{"formula": "Fr(NH3)2NH2", "sg": "C2221, No. 20", "xc": "r2SCAN+rVV10 shifted to the HSE06 gap", "n (E ∥ a, λ = 589 nm)": 1.64, "refractive index along the b axis at 589 nm": 1.72, "real part of the refractive index for E ∥ c at 589 nm": 1.62}